Crystal, Symmetry, Theory, Lithium electric field gradient (Vzz) [×10²¹ V/m²], (Vxx − Vyy)/Vzz at the Li site, Unsigned quadrupole coupling constant (QCC) of Li [MHz], Highest NQR transition frequency for Li [MHz]
orthorhombic Li4Ba3P4, "Immm, orthorhombic", DFT (r2SCAN), 0.114, 0.17, 0.111, 0.056